1. cesium mercury aluminum selenide CsHgAlSe₃ (C2/c): DFT (r2SCAN) crystal density 4.93 g/cc, energy relative to competing phases 33 meV/atom, cohesive energy 3.04 eV per atom